Q: What does BEEF-vdW give for Mg2Au2Ga intermetallic in No. 71?
A: The V/N is 19.8 A^3/atom.